Calculated properties

Calculations on monoclinic MgCd2ZnTe4 (space group Cm) with GGA-PBE yield a mean separation ⟨d⟩ between cadmium and its 4 closest neighbors of 2.846 Å. Calculations on an atomically thin sheet of Sb2Te3 with MACE-MPA-0+D3(BJ) (machine-learned potential) yield a formation energy from the elements of -0.04 eV per atom.